## Al-As bond oxidation in an aqueous medium with H₂O₂ as the oxidizing agent (AlAs represented by an AlCl₂(H₂O)-AsH₂ cluster), 3 further explicit waters, etchant at 1 mol/L, multistep oxidation
LC-ωPBE-D3(BJ)/SMD//B3LYP-D4 results
remark: this method missed its lab check; the change with temperature is unreliable; B3LYP-D4 and ωB97M-V disagree, so the saddle may be misplaced; the metal has fewer neighbors than in many solids, so may react far more easily than its film; the metal may hold too few waters; ωB97M-V's barriers on metals are below measured ones
log10 of the Eyring rate per bond in s⁻¹ (80 °C, 1 mol/L of etchant): -3.4